First-principles data

Formula	Case	Theory	Remark	Classical thermal barrier for hole capture from the 1D configuration-coordinate model, starting charge state +2 [eV]	Marcus-theory energy barrier to hole capture, initial charge +2 [eV]
anatase (TiO₂)	Cr atom occupying a Ti lattice site (Cr_Ti), net spin 1 μB at charge +3 and 2 μB at charge +2	HSE	the same atoms are lower as another defect; the spin is unsure; the carrier changes its orbital on the way; the host also self-traps holes; such barriers missed their lab check, and real ones can be far lower	0.05	0.06